Computed values

Task: estimate the r²SCAN on HSE06 geometries result for the Y_Al-V_O associate in α-alumina in No. 167 (charge -1, spin 1/2, about C1 symmetry, nucleus: Al with 5 O at 1.88 to 2.07 Å, 2.87 Å from the atom with the most spin) (remark: the isotropic part lacks core polarization).
Answer: ²⁷Al Fermi contact coupling A_iso 418 MHz and axial part b of the aluminum-27 hyperfine interaction (A∥ = A_iso + 2b) 15.8 MHz